DFT results

Within r2SCAN+rVV10, Rb₂MgTiS₄ (I4̄) is found to have a m* of holes parallel to the (001) plane of 5.1 m0 and a hole mass parallel to the c-axis of 13 m0.
Within r2SCAN, FeGeSi₃₀ (P1) is found to have an effective mass of holes in a direction inclined at 9° to [011] of 0.21 m0, an effective mass of holes in a direction inclined at 14° to [011̄] of 0.44 m0 and an effective mass of holes at 12° to the bc-plane normal of 0.78 m0.
Ca2NiWO6 (P21/c) was studied in r2SCAN+U, where its m_h at 14° to the (001) plane normal equals 3.5 m0, its effective mass of holes in the b direction equals 5.9 m0 and its hole eff. mass (14° from a) equals 6.6 m0.
Within r2SCAN+rVV10, K2LiInP2 (Ibam) is found to have a hole effective mass along [100] of 0.57 m0, a hole mass parallel to the c-axis of 0.76 m0 and an effective mass of holes in the b direction of 14 m0.
Within r2SCAN+U, Mg6MnFeO8 (P4/mmm) is found to have a m* of holes parallel to the (001) plane of 4.5 m0.
FrRbVSe₃ (C2/m) was studied in r2SCAN+rVV10, where its effective mass of holes in the b direction equals 2.6 m0 and its effective mass of holes at 4° to the c-axis equals 37 m0.
Within r2SCAN, Li₂InNpO₆ (R3) is found to have a m* of holes parallel to the (001) plane of 2.0 m0 and a hole mass parallel to the c-axis of 1.5 m0.
Within r2SCAN, KCu₂NbS₄ (Ama2) is found to have a hole effective mass along [100] of 0.74 m0, a hole mass parallel to the c-axis of 4.1 m0 and an effective mass of holes in the b direction of 6.0 m0.